Simulation summary

Q: What does LDA on r2SCAN+rVV10 geometries give for a (001)-oriented SrRuO<sub>3</sub>/P4mm-PbTiO<sub>3</sub>/SrRuO<sub>3</sub> heterostructure with RuO<sub>2</sub>-terminated electrodes under short-circuit boundary conditions (17 cation planes thick, PbO-terminated, cubic perovskite SrRuO<sub>3</sub> electrodes strained to the film, abrupt single-domain model, with Ca replacing all outermost cations at the top interface, P pointing toward the top interface) (remark: the same calculation in HSE06 missed its lab check; sensitive to spin; a band edge is near the Fermi level in r2SCAN+rVV10, so carriers may spill into the film)?
A: The electron barrier (interface that the polarization points away from) is 0.93 eV, the electron barrier (interface that the polarization points toward) is -0.18 eV, the hole barrier (interface that the polarization points away from) is 0.63 eV and the hole barrier (interface that the polarization points toward) is 1.74 eV.

Task: estimate the harmonic transition-state theory on r2SCAN+rVV10//rev-vdW-DF2 result for the reaction Sc(N(CH3)2)3* + H* → Sc(N(CH3)2)2* + HN(CH3)2* on Sc/Si-terminated ScSi(010) (axes c < a < b) (remark: the same calculation in rev-vdW-DF2 missed its lab check on barriers; the saddle is only one stage's, and another may be higher; DFT didn't follow the whole path).
Answer: log10 of the forward rate constant in s⁻¹ (200 °C, per site at unit coverages) -7.9, log10 of the forward rate constant in s⁻¹ (300 °C, per site at unit coverages) -4.3, log10 of the forward rate constant in s⁻¹ (400 °C, per site at unit coverages) -1.8 and log10 of the backward rate constant in s⁻¹ (300 °C, per site at unit coverages) 6.9